r2SCAN meta-GGA gives Cl substituting for Cu at the coincidence interface of Al-terminated θ-CuAl$_{2}$(001) with N-terminated WC-type TaN(0001) (Γ = 1/1.08 atoms/nm², 3:15 interface supercell, twisted by 15°, TaN lattice strained 0.1% and -3.7%) (remark: not checked against measurements; an idealized interface, with no sites tried inside the TaN; the fracture surfaces are metastable; may depend strongly on the coverage; the conductor would break within itself first) a free-surface segregation energy from its most stable form, off the lattice sites beside an empty Cu site, in bulk CuAl2 (negative if bound) (solute on the CuAl2 fracture surface) of -4.50 eV.